Computed values

Task: estimate the GGA-PBE result for ordered Hf0.5Ti0.5S2 (space group Pc, No. 7).
Answer: hole mass (harmonic mean over directions) 0.408 m_e